SevenNet-l3i5 (machine-learned potential) predicts that Cu$_{2}$Ti (Fd-3m) has a B$_{0}$ of 140 GPa.

PBEsol gives A15 IrMo$_{3}$ a B$_{0}$ of 307 GPa.

SevenNet-0 (machine-learned potential) predicts that CaCdNH (P63mc) has a B$_{0}$ of 52 GPa.

SevenNet-l3i5+D3(BJ) (machine-learned potential) predicts that Au$_{3}$Li$_{3}$HF$_{5}$ (Cm) has a B$_{0}$ of 65 GPa.

PET-OMat-S (machine-learned potential) gives Li$_{3}$PO$_{4}$ (I-42m) a B$_{0}$ of 73 GPa.

PBEsol gives Ga2Al2N3P (P3m1) a B$_{0}$ of 149 GPa.

PET-OMAD-S (machine-learned potential) gives AlSc$_{3}$B$_{8}$ (P6/mmm) a B$_{0}$ of 177 GPa.

PET-OMat-S (machine-learned potential) predicts that In4AlAsSb4 (R3m) has a B$_{0}$ of 40 GPa.

HSE06 gives AlCuRu$_{2}$ (Fm-3m) a B$_{0}$ of 226 GPa.

PET-MAD-S 1.6 (machine-learned potential) gives W$_{3}$Nb (P4$_{2}$/mmc) a B$_{0}$ of 213 GPa.

PBEsol gives Ga$_{5}$P$_{2}$As$_{2}$Sb (Imm2) a B$_{0}$ of 71 GPa.

PBEsol predicts that Cu$_{3}$HfSe$_{3}$S (R3m) has a B$_{0}$ of 36 GPa.

PBEsol gives Al2S2Se (Cc) a B$_{0}$ of 31 GPa.

PET-OMat-S (machine-learned potential) predicts that La$_{4}$SiSeS$_{2}$ (P2/m) has a B$_{0}$ of 67 GPa.

PBEsol predicts that LaZn3 (Pmmn) has a B$_{0}$ of 69 GPa.

HSE06 gives CoNi2Ga3 (P4/mmm) a B$_{0}$ of 180 GPa.

rVV10 gives V$_{2}$CP$_{2}$ (C2/m) a B$_{0}$ of 160 GPa.

PBEsol gives RbZnP (P63/mmc) a B$_{0}$ of 40 GPa.

SevenNet-l3i5 (machine-learned potential) predicts that Hf$_{4}$N$_{2}$AsTe (P-6m2) has a B$_{0}$ of 156 GPa.

PBEsol gives Rb$_{4}$PI (R-3m) a B$_{0}$ of 9 GPa.

PET-OMat-S (machine-learned potential) gives ordered ZnSe$_{0.2}$Te$_{0.8}$ (Imm2) a B$_{0}$ of 44 GPa.

HSE06 gives MgLu2O4 (Imma) a B$_{0}$ of 144 GPa.

PET-MAD-S 1.6+D3(BJ) (machine-learned potential) predicts that BaYO2Cl (P4mm) has a B$_{0}$ of 49 GPa.

PET-MAD-S 1.6 (machine-learned potential) gives Ru3Ge2 (P-3m1) a B$_{0}$ of 170 GPa.

PBEsol predicts that Cu$_{3}$YLa$_{2}$O$_{6}$ (C2/m) has a B$_{0}$ of 115 GPa.

PBEsol gives NbTaTi$_{2}$N$_{4}$ (I4/mmm) a B$_{0}$ of 325 GPa.

PBEsol predicts that GaCuLa (Imm2) has a B$_{0}$ of 68 GPa.

rVV10 gives Zr3S4Te2 (P-3m1) a B$_{0}$ of 34 GPa.

PBEsol gives IrB$_{2}$ (Pmmn) a B$_{0}$ of 295 GPa.

PBEsol gives TlScCl2F4 (C2/m) a B$_{0}$ of 18 GPa.

PBEsol gives SnSi5C6 (P-4m2) a B$_{0}$ of 205 GPa.

MACE-MPA-0 (machine-learned potential) predicts that CuLa$_{2}$CaSr (P4/mmm) has a B$_{0}$ of 27 GPa.